| Crystal | Space group | Method | Mean distance from Li to its 8 nearest neighbours [Å] |
|---|---|---|---|
| Sc₃CaLi₄ | Cmmm | DFT (PBEsol) | 3.085 |